Computed values

| compound | symmetry | case | measured | theory | remark | magnetization M [Bohr magnetons per atom] |
|---|---|---|---|---|---|---|
| IrRuMnNb | F-43m | (111) in-plane biaxial strain of +1% | - | vdW-DF-cx | - | 1.20 |
| MnLiCsTe2 | I-4m2 | (001) in-plane biaxial strain of -1.6% | - | HSEsol | not the ground state | 1.00 |
| Co5AlTa2 | C222 | - | - | optB86b-vdW | - | 0.23 |
| CoPt5 | P4/mmm | - | - | GGA-PBEsol | - | 0.47 |
| Mn2As | P4/nmm | ε_[100] = +3%, uniaxial | - | GGA-PBEsol | - | 1.62 |
| Tb2O2S | P-3m1 | - | - | GGA-PBEsol | - | 2.40 |
| spinel V2MnO4 | - | in the ZnV2O4 lattice | unstrained V2MnO4 (spinel, Fd-3m): saturation moment per atom 0.293 μB (4 K) | GGA-PBEsol | - | 1.18 |
| NiLiBr4 | I-4 | - | - | r²SCAN+rVV10 | not the ground state; doubtful: it relaxed to a cell whose proportions differ from the given one's by over 8% | 0.50 |